Simulation summary

Compound & Symmetry & Case & Theory & Remark & Maximum site-projected spin moment [μ_B] \\
\hline
MnO2 & Fd-3m & (001) surface, 8.0 Å film & N12-SX & not the ground state & 2.690 \\